CaAu<sub>10</sub>Ga<sub>2</sub> in No. 69 by r2SCAN -> average Bader charge of Ca 1.52 e, average Bader charge of Au -0.30 e, average Bader charge of Ga 0.76 e
NaHg<sub>2</sub>IO<sub>6</sub> in No. 148 by r2SCAN -> average Bader charge of Na 0.89 e, average Bader charge of Hg 1.13 e, average Bader charge of I 3.60 e, average Bader charge of O -1.12 e
Li<sub>3</sub>Tm<sub>3</sub>ZrS<sub>8</sub> in No. 166 by r2SCAN -> average Bader charge of Li 0.91 e, average Bader charge of Tm 1.97 e, average Bader charge of Zr 2.23 e, average Bader charge of S -1.36 e
Ni<sub>4</sub>Zn<sub>9</sub> in No. 217 by r2SCAN -> average Bader charge of Ni -0.27 e, average Bader charge of Zn 0.12 e
Rb2NiHCl6 in C2/m by r²SCAN+U+rVV10 -> average Bader charge of Rb 0.87 e, average Bader charge of Ni 1.16 e, average Bader charge of H 0.42 e, average Bader charge of Cl -0.56 e
RbLi2MnCl6 in P1 by r²SCAN+U+rVV10 -> average Bader charge of Rb 0.87 e, average Bader charge of Li 0.91 e, average Bader charge of Mn 1.61 e, average Bader charge of Cl -0.72 e
La<sub>3</sub>Ni<sub>4</sub>P<sub>4</sub> in No. 71 by r2SCAN -> average Bader charge of La 1.52 e, average Bader charge of Ni -0.17 e, average Bader charge of P -0.97 e
Sc<sub>2</sub>Zr<sub>3</sub>Sb<sub>3</sub> in No. 193 by r2SCAN -> average Bader charge of Sc 1.26 e, average Bader charge of Zr 1.04 e, average Bader charge of Sb -1.87 e
Ti2MoTc3 in P4/mmm by r2SCAN -> average Bader charge of Ti 1.31 e, average Bader charge of Mo 0.44 e, average Bader charge of Tc -1.02 e
C<sub>15</sub>H<sub>16</sub>Cl<sub>2</sub>N<sub>2</sub>Pd in No. 2 by r²SCAN+rVV10 -> average Bader charge of N -1.15 e, average Bader charge of H 0.09 e, average Bader charge of Pd 0.71 e, average Bader charge of C 0.09 e, average Bader charge of Cl -0.58 e
Ca<sub>2</sub>Pd<sub>2</sub>Bi<sub>3</sub> in No. 12 by r²SCAN+rVV10 -> average Bader charge of Ca 1.39 e, average Bader charge of Pd -0.90 e, average Bader charge of Bi -0.32 e
Rb<sub>2</sub>NaTlF<sub>6</sub> in No. 12 by r2SCAN -> average Bader charge of Rb 0.91 e, average Bader charge of Na 0.90 e, average Bader charge of Tl 1.90 e, average Bader charge of F -0.77 e
BaSrSn<sub>4</sub> in No. 216 by r2SCAN -> average Bader charge of Ba 1.14 e, average Bader charge of Sr 1.36 e, average Bader charge of Sn -0.62 e
Ba<sub>2</sub>Mg<sub>3</sub>Ga in No. 166 by r2SCAN -> average Bader charge of Ba 0.94 e, average Bader charge of Mg -0.03 e, average Bader charge of Ga -1.81 e
Ba<sub>4</sub>IrBr<sub>4</sub> in No. 12 by r²SCAN+rVV10 -> average Bader charge of Ba 1.32 e, average Bader charge of Ir -1.99 e, average Bader charge of Br -0.82 e
NaPdH2F8 in P-1 by r²SCAN+rVV10 -> average Bader charge of Na 0.92 e, average Bader charge of Pd 2.08 e, average Bader charge of H 0.75 e, average Bader charge of F -0.56 e
Ni<sub>8</sub>In<sub>2</sub>Sb in No. 12 by r2SCAN -> average Bader charge of Ni -0.14 e, average Bader charge of In 0.44 e, average Bader charge of Sb 0.27 e
Ti<sub>3</sub>Fe<sub>4</sub>Ge<sub>2</sub>Si<sub>2</sub> in No. 71 by r2SCAN -> average Bader charge of Ti 1.39 e, average Bader charge of Fe -0.19 e, average Bader charge of Ge -1.13 e, average Bader charge of Si -0.57 e
NiPd<sub>6</sub>In in No. 123 by r2SCAN -> average Bader charge of Ni 0.41 e, average Bader charge of Pd -0.21 e, average Bader charge of In 0.85 e
MoNi8Ir2 in P-1 by r2SCAN -> average Bader charge of Mo 0.88 e, average Bader charge of Ni 0.03 e, average Bader charge of Ir -0.55 e
NaBa2O in Cmme by r²SCAN+rVV10 -> average Bader charge of Na -0.63 e, average Bader charge of Ba 1.05 e, average Bader charge of O -1.47 e
CaNpF<sub>6</sub> in No. 225 by r²SCAN+U -> average Bader charge of Ca 1.72 e, average Bader charge of Np 2.84 e, average Bader charge of F -0.76 e
Y<sub>4</sub>MgRh<sub>5</sub> in No. 123 by r2SCAN -> average Bader charge of Y 1.60 e, average Bader charge of Mg 1.57 e, average Bader charge of Rh -1.59 e
HfZr<sub>4</sub>Co<sub>5</sub> in No. 123 by r2SCAN -> average Bader charge of Hf 1.36 e, average Bader charge of Zr 1.36 e, average Bader charge of Co -1.36 e
NiRh<sub>3</sub>Se<sub>8</sub> in No. 12 by r²SCAN+rVV10 -> average Bader charge of Ni 0.48 e, average Bader charge of Rh 0.30 e, average Bader charge of Se -0.17 e
TlSrIO<sub>6</sub> in No. 163 by r2SCAN -> average Bader charge of Tl 1.69 e, average Bader charge of Sr 1.72 e, average Bader charge of I 3.62 e, average Bader charge of O -1.17 e
La2PdPt2 in Immm by r2SCAN -> average Bader charge of La 1.55 e, average Bader charge of Pd -0.62 e, average Bader charge of Pt -1.24 e
K<sub>4</sub>MnMo<sub>3</sub>O<sub>12</sub> in No. 2 by r²SCAN+U -> average Bader charge of K 0.88 e, average Bader charge of Mn 1.61 e, average Bader charge of Mo 2.73 e, average Bader charge of O -1.11 e
C<sub>10</sub>H<sub>8</sub>Br<sub>2</sub>CdCl<sub>2</sub>N<sub>2</sub> in No. 14 by r²SCAN+rVV10 -> average Bader charge of N -1.33 e, average Bader charge of H 0.11 e, average Bader charge of Cd 1.24 e, average Bader charge of C 0.20 e, average Bader charge of Br -0.05 e, average Bader charge of Cl -0.68 e
Ta3S8Br6 in P-1 by r²SCAN+rVV10 -> average Bader charge of Ta 2.08 e, average Bader charge of S -0.41 e, average Bader charge of Br -0.49 e
Sr3EuN2Cl2 in Cm by r2SCAN -> average Bader charge of Sr 1.44 e, average Bader charge of Eu 1.39 e, average Bader charge of N -1.98 e, average Bader charge of Cl -0.87 e
GaTeSe<sub>2</sub> in No. 1 by r²SCAN+rVV10 -> average Bader charge of Ga 1.00 e, average Bader charge of Te 0.18 e, average Bader charge of Se -0.59 e